Simulation summary

Calculations on ML MoSi2N4 contacted by Nb2CS2 with r2SCAN+rVV10 yield an ideal work of separation (unrelaxed) of 0.330 J m-2, an interlayer distance of 3.26 angstrom, a work function Φ of the contact of 5.77 eV and a vacuum level shift on adding the 2D layer of -0.365 eV. Calculations on the junction between In0.9375Al0.0625As0.6875Sb0.3125 and InAlSb (In content 12.5%), pseudomorphic on In0.125Al0.875Sb(001) with HSE06 + spin-orbit coupling yield a conduction band lineup (In0.125Al0.875Sb measured from In0.9375Al0.0625As0.6875Sb0.3125) of 1.36 eV, a valence band lineup (In0.9375Al0.0625As0.6875Sb0.3125 measured from In0.125Al0.875Sb) of 0.0487 eV, a theoretical band gap Eg of In0.9375Al0.0625As0.6875Sb0.3125 of 0.0800 eV and a theoretical band gap Eg of In0.125Al0.875Sb of 1.49 eV. Calculations on I4/mmm HfH2(101)/Pnma CaSnO3(010) with r2SCAN+rVV10 with HSE06 band edges (remark: this method failed a lab check: a barrier's change between two metals on one substrate) yield an n-SBH of 0.527 eV and a p-SBH of 3.68 eV. Calculations on Ir(001) on ZnO(11−20) (wurtzite structure) with r2SCAN+rVV10 with HSE06 band edges yield an n-SBH of 0.535 eV. In the lab, Ir on ZnO shows a Schottky barrier for electrons of 0.54 eV ((0001) face, Zn-terminated, n-type). Calculations on Fm-3m Cu(111)/P-3c1 Mg4Nb2O9(0001), fit 2 with r2SCAN+rVV10 with HSE06 band edges (remark: this method failed a lab check: a barrier's change between two metals on one substrate) yield an n-SBH of 2.37 eV and a p-SBH of 2.88 eV. Calculations on Pm-3m KHgF3(110) on a F-43m GaAs(110) substrate with r2SCAN+rVV10 yield an interfacial work of separation of 1.41 J m-2, a shortest film–substrate distance of 1.85 angstrom and an interfacial dipole energy of -0.225 eV. Calculations on Fm-3m LaBi(100)/I4/mmm Ba2ZnN2(001) with r2SCAN+rVV10 with HSE06 band edges (remark: this method failed a lab check: a barrier's change between two metals on one substrate) yield an n-SBH of 0.846 eV and a p-SBH of 0.338 eV. With r2SCAN+rVV10, we obtain for the 2D heterostructure MoTe2/HfSe2 a binding energy Eb of 15.7 meV/Å², an interlayer distance of 3.65 angstrom and an interface dipole potential step of -0.125 eV. Calculations on R-3 MgPSe3(0001) on P-3m1 ZrSe2(0001) with r2SCAN+rVV10 with HSE06 band edges yield a valence band lineup (MgPSe3 measured from ZrSe2) of -0.842 eV and a conduction band lineup (MgPSe3 measured from ZrSe2) of 1.31 eV. Calculations on Fm-3m CaS(100) on F-43m GaAs(100) with r2SCAN+rVV10 yield an interfacial work of separation of 0.772 J m-2, a shortest film–substrate distance of 2.51 angstrom and an interfacial dipole energy of -1.38 eV. With HSE06 + spin-orbit coupling, we obtain for the junction between InGaAs (In content 18.75%) and Al0.5Ga0.5As0.3125P0.6875, pseudomorphic on GaAs(001) a conduction band lineup (Al0.5Ga0.5As0.3125P0.6875 measured from In0.1875Ga0.8125As) of 0.227 eV, a valence band lineup (In0.1875Ga0.8125As measured from Al0.5Ga0.5As0.3125P0.6875) of 0.564 eV, a theoretical band gap Eg of In0.1875Ga0.8125As of 1.03 eV and a theoretical band gap Eg of Al0.5Ga0.5As0.3125P0.6875 of 1.83 eV. Calculations on Im-3m Li(110) on a Fm-3m Ag(111) substrate with r2SCAN+rVV10 yield an interfacial work of separation of 1.67 J m-2, a shortest film–substrate distance of 2.52 angstrom and a contact potential difference Φ(Li) − Φ(Ag) of -1.31 eV. With a dielectric-dependent hybrid + spin-orbit coupling, we obtain for the junction between PbZr0.25Ti0.75O3 and KNbO3, pseudomorphic on KNbO3(001) a valence band lineup (PbZr0.25Ti0.75O3 measured from KNbO3) of 0.803 eV, a theoretical band gap Eg of PbZr0.25Ti0.75O3 of 2.48 eV and a theoretical band gap Eg of KNbO3 of 2.89 eV. Calculations on the 2D heterostructure Mg(OH)2/arsenene with r2SCAN+rVV10 with HSE06 band edges yield a conduction band lineup (Mg(OH)2 measured from arsenene) of 2.55 eV. With r2SCAN+rVV10, we obtain for P-3m1 Ta2C(10-10) on a R-3m CuInO2(01-12) substrate a shortest film–substrate distance of 1.90 angstrom and an interfacial dipole energy of -0.258 eV. Calculations on In0.1875Al0.5Ga0.3125P/Al0.875Ga0.125As0.5625P0.4375 on GaAs0.875Sb0.125(001) with HSE06 + spin-orbit coupling yield a conduction band lineup (Al0.875Ga0.125As0.5625P0.4375 measured from In0.1875Al0.5Ga0.3125P) of -0.0196 eV, a valence band lineup (In0.1875Al0.5Ga0.3125P measured from Al0.875Ga0.125As0.5625P0.4375) of -0.0332 eV, a theoretical band gap Eg of In0.1875Al0.5Ga0.3125P of 1.86 eV and a theoretical band gap Eg of Al0.875Ga0.125As0.5625P0.4375 of 1.81 eV.